α-quartz SiO2 (P3221), N on O's site next to interstitial H, charge 0, C1 symmetry
functional: r2SCAN
bond length H-N (at the defect): 1.016 Å
distance H···O (to the nearest acceptor that the defect's H faces): 2.391 Å
net spin moment: 0 μB

GaN, manganese substitutional on gallium neighboring interstitial hydrogen, charge 0, C3v symmetry
functional: PBEsol at r2SCAN's lattice
bond length H-N (at the defect): 1.036 Å

beta-Si₃N₄, magnesium substitutional on silicon neighboring interstitial hydrogen, charge -1, C1 symmetry
functional: HSE06 at r2SCAN's lattice
remark: further local modes may be missing
bond length H-N (at the defect): 1.041 Å
distance H···N (to the nearest acceptor that the defect's H faces): 1.734 Å

wurtzite AlN (P63mc), Ga on Al's site next to interstitial H, charge +1, Cs symmetry
functional: r2SCAN
remark: the structure may be metastable in r2SCAN
bond length H-N (at the defect): 1.010 Å
distance H···N (to the nearest acceptor that the defect's H faces): 2.509 Å
net spin moment: 0 μB